{"compound": "monoclinic zirconia", "system": "nearest-neighbor La_{Zr}–Nb_{Zr} pair, charge +1, spin 1/2, about C1 symmetry, nucleus: Zr with 7 O at 2.03 to 2.51 Å, 2.51 Å from the atom with the most spin", "method": "r2SCAN on HSE06 geometries", "remark": "a lower, rearranged state exists; the isotropic part lacks core polarization; in a test radical the isotropic part was over 25% off the all-electron value", "⁹¹Zr anisotropic hyperfine coupling constant b (A∥ = a + 2b) [MHz]": 0.70}